Calculated properties

formula	space group	case	method	formation energy from the elements [eV/atom]
cubic quadruple perovskite LaMn7O12	-	-	r2SCAN	-2.32
CoGeAs	P21/c	-	r2SCAN	-0.12
S8Ta5	C2/m	-	r²SCAN+rVV10	-1.22
Bi2AsSe	R-3m	-	r²SCAN+rVV10	-0.11
wurtzite-stannite Cu2GeHgS4	-	-	r²SCAN+rVV10	-0.38
BLaO5Si stillwellite	P31	-	r2SCAN	-3.25
Cu2Sn	P4/nmm	-	r²SCAN+rVV10	0.02
Nb5GaSi2	I4/mcm	-	r2SCAN	-0.66
F5ScSr	C2/c	-	r2SCAN	-4.26
tantalum monophosphide (TaP)	I41md	-	r2SCAN	-1.03
half-Heusler BiHfRh	-	-	r2SCAN	-0.74
pyrochlore neodymium dititanate	-	-	r2SCAN	-3.57
CuHfS3Tl	Cmcm	-	r²SCAN+rVV10	-1.18
As4Ga2Sr3	C2/c	-	HSEsol	-1.01
AsBi3Te6	P21/m	-	r²SCAN+rVV10	-0.14
AgAlCdTe3	I-42d	-	r²SCAN+rVV10	-0.43
AgNi6Y12	Im-3	-	r2SCAN	-0.27
Ir7N16W	P1	-	r2SCAN	0.31
AgAl3As2Te2	P-4m2	-	r2SCAN	-0.50
Gd16Bi15PO48	R3	-	r2SCAN	-2.46
GaGeRe	P4/nmm	-	r2SCAN	-0.03
AgGaLi	P63/mmc	-	r2SCAN	-0.20
KNi24O72Sr23	Cm	NM calculation	r²SCAN+U	-1.83
Ga8P8PoSe31	P1	-	optB86b-vdW	-0.22
CsYI4	C2/c	-	r²SCAN+rVV10	-1.64
FeMn2O6Re	P21/c	-	r²SCAN+U	-1.83
FeNi12Si3	P4/mmm	-	r2SCAN	-0.35
Al4Mn4Sc3	Immm	-	r2SCAN	-0.23
thallium antimony ditelluride (TlSbTe2)	R-3m	-	HSE06	-0.24
Ca4RhZn	C2/c	-	r2SCAN	-0.27
Cr2Ta3O12	P2/c	-	r2SCAN	-2.42
Fe3Pd4	C2/m	-	r2SCAN	-0.11